Computed values

1. C18H10Cl2 in P-1: rev-vdW-DF2 directional harmonic mean hole mass ⟨1/mh*⟩⁻¹ 3.245 m_e
2. Ba₄Zn₂PNAs₂ in No. 6, (001) biaxial strain, ε∥ = -1.5%, ε⊥ = 0: BLYP+D3(BJ) directional harmonic mean hole mass ⟨1/mh*⟩⁻¹ 0.277 m_e
3. K2TaNbO6 in Cm, +2% uniaxial strain along [001]: r2SCAN (remark: doubtful) directional harmonic mean hole mass ⟨1/mh*⟩⁻¹ 1.639 m_e
4. Li₂Ti₇Nb₆O₃₀ in No. 143, uniaxial strain ε = -3% along [11̄00]: PBEsol (remark: doubtful: the cell isn't fully relaxed) directional harmonic mean hole mass ⟨1/mh*⟩⁻¹ 2.772 m_e, strain-induced change in total energy 5.050 meV per atom, uniaxial stress (tension positive) -4.660 GPa
5. Hf3PtS8 in P-3m1: r²SCAN+D3(BJ) directional harmonic mean hole mass ⟨1/mh*⟩⁻¹ 1.078 m_e
6. Sr2CaNAs in Imma: HSEsol directional harmonic mean hole mass ⟨1/mh*⟩⁻¹ 0.274 m_e
7. MgCdZn4Se6 in P3m1: MS-PBEl directional harmonic mean hole mass ⟨1/mh*⟩⁻¹ 0.416 m_e
8. Cs₂Rb₂HgSb₂ in No. 166: PBEsol directional harmonic mean hole mass ⟨1/mh*⟩⁻¹ 1.084 m_e
9. Bi₃SbV₄O₁₆ in No. 3, -1.6% isotropic strain within the (100) plane: r2SCAN (remark: doubtful) directional harmonic mean hole mass ⟨1/mh*⟩⁻¹ 1.538 m_e
10. C₈H₈N₁₈O₈ in No. 2: LDA directional harmonic mean hole mass ⟨1/mh*⟩⁻¹ 5.453 m_e
11. C₁₃H₁₀N₄O₅ in No. 5: r²SCAN+D3(BJ) (remark: doubtful) directional harmonic mean hole mass ⟨1/mh*⟩⁻¹ 3.640 m_e
12. Bi₂Se₃ in No. 11: LDA (remark: doubtful) directional harmonic mean hole mass ⟨1/mh*⟩⁻¹ 0.697 m_e; vs expt.: Bi2Se3 (R-3m): hole mass = 0.25 m_e (cyclotron mass, B perpendicular to c)
13. NaCdCl₃ in No. 148: PBEsol (remark: doubtful) directional harmonic mean hole mass ⟨1/mh*⟩⁻¹ 2.039 m_e
14. SrSnTi₂O₆ in No. 146: r2SCAN directional harmonic mean hole mass ⟨1/mh*⟩⁻¹ 1.005 m_e, Hill shear modulus 40.12 GPa, E_VRH 102.1 GPa, stiffness matrix element C11 204.5 GPa, stiffness matrix element C12 93.78 GPa
15. NaNiF₃ in No. 221: r2SCAN (remark: doubtful) directional harmonic mean hole mass ⟨1/mh*⟩⁻¹ 8.753 m_e
16. cubic Sr₂WCdO₆: PBEsol (remark: doubtful) directional harmonic mean hole mass ⟨1/mh*⟩⁻¹ 0.606 m_e
17. tetragonal PbTiO₃ in No. 99, +2.25% [110]/[001] shear strain: r2SCAN directional harmonic mean hole mass ⟨1/mh*⟩⁻¹ 0.542 m_e, strain-induced change in total energy 1.084 meV per atom, τ 1.169 GPa
18. Rb₂SBr₄ in No. 139, +3% [100]/[001] shear strain: HSE06 (remark: doubtful: two programs disagree under PBEsol) directional harmonic mean hole mass ⟨1/mh*⟩⁻¹ 6.978 m_e
19. LiLa₂FeO₆ in No. 148: PBEsol (remark: not the ground state) directional harmonic mean hole mass ⟨1/mh*⟩⁻¹ 1.190 m_e, maximum atom-resolved spin moment 2.280 Bohr magnetons
20. Zn₂OCl₂ in No. 70: PBEsol directional harmonic mean hole mass ⟨1/mh*⟩⁻¹ 1.261 m_e
21. NaNbS₂ in No. 187, -2% isotropic strain within the (0001) plane: LDA directional harmonic mean hole mass ⟨1/mh*⟩⁻¹ 0.686 m_e
22. ScTaO4 in P21, +1.5% shear strain between [100] and [010]: rev-vdW-DF2 (remark: doubtful: the cell may not be fully relaxed) directional harmonic mean hole mass ⟨1/mh*⟩⁻¹ 2.916 m_e
23. C₆H₄BrPO₂ in No. 1, P = 2 GPa: rVV10 directional harmonic mean hole mass ⟨1/mh*⟩⁻¹ 1.835 m_e
24. C2N2Te2Se in Pnma, at 1 GPa: r²SCAN+D3(BJ) directional harmonic mean hole mass ⟨1/mh*⟩⁻¹ 0.655 m_e